DD-PBE0 on HSE06 geometries predicts that the Sn–vacancy pair in elemental silicon (charge +1, spin 1/2, about C2h symmetry, nucleus: Si with 3 Si at 2.35 to 2.39 Å and 1 Sn at 2.87 Å, with the most spin, mean of 2 alike) (remark: sensitive to the k-mesh) has an atomic spin population (Voronoi partitioning) of 0.171 electrons.